Simulation summary

| Compound | Space group | Case | Functional | Remark | Energy of the highest transition state relative to the substitutional impurity [eV] |
|---|---|---|---|---|---|
| Zr | P63/mmc | Pd migration by the interstitial mechanism | optB86b-vdW on r2SCAN geometries | the same calculation in r2SCAN missed its lab check | 1.67 |
| Ta | P42/mnm | Mn diffusing interstitially | PBEsol on r2SCAN geometries | the same calculation in r2SCAN missed its lab check | 3.01 |
| Hf | P63/mmc | Si diffusing interstitially | RPBE on r2SCAN geometries | the same calculation in r2SCAN missed its lab check | 2.28 |
| W | Pm-3n | Cr diffusing interstitially | optB86b-vdW on r2SCAN geometries | the same calculation in r2SCAN missed its lab check | 5.93 |
| Nb | Im-3m | Rh diffusing interstitially | RPBE on r2SCAN geometries | the same calculation in r2SCAN missed its lab check | 3.37 |